First-principles data

## Cd8Se3Te5 [P3m1]
DFT-r2SCAN results
remark: without LO-TO splitting
highest-frequency Γ mode without LO–TO splitting: 191 cm^-1

## hexagonal Zr-Au-In compound ZrAuIn [P63/mmc]
DFT-r2SCAN results
product of resistivity and electron mean free path along the c direction: 24.63 10⁻¹⁶ Ω m²

## orthorhombic SnP3 (tin phosphide) [Pmm2]
MACE-MPA-0 (machine-learned potential) results
remark: doubtful: it relaxed to a cell whose proportions differ from the given one's by over 8%; without LO-TO splitting
highest-frequency Γ mode without LO–TO splitting: 340 cm^-1

## rhombohedral CsSnF3 (cesium tin fluoride) [R3c]
DFT-HSE06 results
computed electronic band gap: 4.81 eV